DFT results

According to HSE06 ΔSCF on r2SCAN+rVV10 geometries, a C atom (in a molecule with no bond to the surface; bonded to N and 2 C; C-N 1.37 Å, C-C 1.40 to 1.41 Å) of intact adsorbed benzotriazole on non-crystalline SiO<sub>2</sub> carrying 4.1 OH per nm² of surface (adsorbate coverage of 0.69 per nm²) (remark: not checked against measurements; one small patch, and a learned potential made the glass; the surface is metastable, as it has a lower form) has a core-level C 1s binding-energy shift (relative to C bonded to N and 2 C in gaseous benzotriazole, 1.38, 1.40 and 1.41 Å from its heavy neighbours) of -0.04 eV.